{"compound": "Sc2AsTe2", "space_group": "R-3m", "method": "rev-vdW-DF2", "net magnetic moment μ [μB/atom]": 0.00}
{"compound": "CoRhAs", "space_group": "Pnma", "method": "GGA-PBEsol", "net magnetic moment μ [μB/atom]": 0.00}
{"compound": "RaAu2SnS4", "space_group": "Pban", "method": "r2SCAN meta-GGA", "net magnetic moment μ [μB/atom]": 0.00}
{"compound": "Fe2VO5", "space_group": "C2/c", "method": "r2SCAN+U", "net magnetic moment μ [μB/atom]": 0.00}
{"compound": "Bi2Mn", "space_group": "P-3m1", "method": "r2SCAN+rVV10", "net magnetic moment μ [μB/atom]": 0.00}
{"compound": "MgMnScO4", "space_group": "P4/nmm", "method": "r2SCAN+U", "remark": "the magnetic order is undecided", "net magnetic moment μ [μB/atom]": 0.56}
{"compound": "Ba2MgN6H12", "space_group": "R-3", "method": "r2SCAN meta-GGA", "net magnetic moment μ [μB/atom]": 0.00}
{"compound": "NiHgNa4O3", "space_group": "P4/mmm", "method": "r2SCAN meta-GGA", "net magnetic moment μ [μB/atom]": 0.00}
{"compound": "TiMn2Si", "space_group": "I4/mmm", "method": "r2SCAN meta-GGA", "net magnetic moment μ [μB/atom]": 0.50}
{"compound": "Fe4Ge3", "space_group": "P21/m", "method": "r2SCAN meta-GGA", "net magnetic moment μ [μB/atom]": 0.00}
{"compound": "NiPd3Cu2", "space_group": "P-3m1", "method": "GGA-PBEsol", "remark": "the magnetic order is undecided", "net magnetic moment μ [μB/atom]": 0.18}
{"compound": "TiZr2O6", "space_group": "C2/c", "method": "r2SCAN meta-GGA", "net magnetic moment μ [μB/atom]": 0.00}